## CH3N(CH)CH2CN(CH)CH3* on Co(0001)
rev-vdW-DF2 results
nearest surface Co distance from adsorbate C: 1.89 angstrom
nearest surface Co distance from adsorbate N: 2.06 angstrom
longest C-N bond length in the adsorbate: 1.48 angstrom
intramolecular C–C bond length of the adsorbed species: 1.52 angstrom